DFT results

C₂₀H₁₂N₄S₄ in C2/c, pressure: 2 GPa by rVV10 -> lowest optical phonon at the zone centre (negative if imaginary) 34.35 cm⁻¹
Ti₂CrIr₂NiGa₂ in P4̄m2 by PET-OMat-S (machine-learned potential) -> lowest optical phonon at the zone centre (negative if imaginary) 82.77 cm⁻¹
MnFeHfGe2 in I-4m2 by PET-OMat-S (machine-learned potential) -> lowest optical phonon at the zone centre (negative if imaginary) 91.59 cm⁻¹
HgZnSSe in R3m, +1.5% (0001) biaxial strain by PET-MAD-S 1.6+D3(BJ) (machine-learned potential) -> lowest optical phonon at the zone centre (negative if imaginary) 31.19 cm⁻¹